Task: estimate the DFT-LDA result for V_{Sc}^{0} in cubic scandium nitride (#225) (N-rich limit, 32-atom supercell).
Answer: formation energy 5.34 eV

Q: What does DFT (PBE) give for V_{Sn}^{0} in trigonal ordered Sn0.25Si0.75 (#164) (Sn-rich limit, 32-atom supercell) (remark: doubtful: it includes the strain energy of another functional's geometry)?
A: The formation energy is 1.06 eV.

Q: What does rev-vdW-DF2 give for a neutral N vacancy (site 3 of 3) in W4MoN5 (P-6m2) (40-atom cell, from the pure elements) (remark: doubtful: it includes the strain energy of another functional's geometry)?
A: The formation energy is 0.67 eV.

Task: estimate the PET-OMAD-S+D3(BJ) (machine-learned potential) result for V_{Zn}^{0} in monoclinic ordered Cd0.6Hg0.2Zn0.2Se (#8) (40-site supercell, all Δμ = 0 relative to the elemental phases).
Answer: formation energy 2.75 eV

Task: estimate the PBE+D3(BJ) result for V_{Cu}^{0} in copper (27-site supercell, all Δμ = 0 relative to the elemental phases) (remark: doubtful: it includes the strain energy of another functional's geometry).
Answer: formation energy 1.54 eV
In experiments on Cu (Fm-3m), the vacancy formation energy is 1.3 eV (monovacancy formation enthalpy, quenching).

Task: estimate the optB88-vdW result for V_{Re}^{0} (site 2 of 2) in monoclinic B8Re3W (#8) (24-site supercell, all Δμ = 0 relative to the elemental phases) (remark: doubtful: it includes the strain energy of another functional's geometry).
Answer: formation energy 5.18 eV

Q: What does DFT (PBE) give for Ag_{Na}^{0} in monoclinic ordered Na0.5Li0.5Ag3 (#12) (32-site supercell, all Δμ = 0 relative to the elemental phases)?
A: The formation energy is -0.02 eV.

Task: estimate the DFT (PBEsol) result for Nb_{Ta}^{0} (site 3 of 3) in monoclinic ordered Ta1.5Nb0.5O5 (#6) (28-site supercell, all Δμ = 0 relative to the elemental phases).
Answer: formation energy 0.55 eV

Task: estimate the optB88-vdW result for a neutral H interstitial in Al4N3P (P-43m) (64-atom cell, from the pure elements) (remark: doubtful: it includes the strain energy of another functional's geometry).
Answer: formation energy 0.30 eV

Q: What does SCAN give for a neutral Si vacancy (site 2 of 5) in CSi5 (P3m1) (24-atom cell, Si-rich) (remark: doubtful: it includes the strain energy of another functional's geometry)?
A: The formation energy is 2.66 eV.

Task: estimate the DFT (PBE) result for V_{Ga}^{0} in gallium phosphide (Ga-rich limit, 32-atom supercell) (remark: doubtful: it includes the strain energy of another functional's geometry).
Answer: formation energy 4.11 eV

Q: What does DFT (PBEsol) give for V_{Al}^{0} (site 3 of 8) in rhombohedral ordered AlP0.375As0.625 (#160) (48-site supercell, all Δμ = 0 relative to the elemental phases)?
A: The formation energy is 5.01 eV.

Task: estimate the PBE+D3(BJ) result for V_{Hf}^{0} in trigonal Hf3Se8Sn (#164) (36-site supercell, all Δμ = 0 relative to the elemental phases).
Answer: formation energy 7.01 eV

Q: What does PET-OMat-S (machine-learned potential) give for V_{S}^{0} (next to 3 Nb) in hexagonal MoNbS4 (#187) (24-site supercell, all Δμ = 0 relative to the elemental phases) (remark: doubtful: it includes the strain energy of another functional's geometry)?
A: The formation energy is 2.27 eV.

Q: What does DFT (PBEsol) give for Li_{i}^{0} in tetragonal GeN4Si2 (#122) (28-site supercell, all Δμ = 0 relative to the elemental phases) (remark: doubtful: it includes the strain energy of another functional's geometry)?
A: The formation energy is 3.20 eV.

Task: estimate the PET-OMat-S (machine-learned potential) result for v_{Nb}^{0} in hexagonal C2NbV (#187) (36-site supercell, all Δμ = 0 relative to the elemental phases).
Answer: formation energy 4.64 eV